r2SCAN+rVV10 run on SiO2(101) (α-cristobalite, 4.9 single silanols/nm²), band of the Si-O stretch of OH bonded to Si (mixed with the motion of the slab's own bonds; the lower in wavenumber of 2 such; 2 modes per cell) at the reacting site before the step O-HfCl3* + O → O-HfOCl2* + Cl (earlier: HfCl4 binds at O-H and loses Cl as HCl), 1.6 nm² cell finished: average bond length for the stretching mode = 1.631 Å, Cartesian IFC between the bonded atoms in the bond direction = 25.9 eV/Å², band composition (share of the assigned motion) = 65 %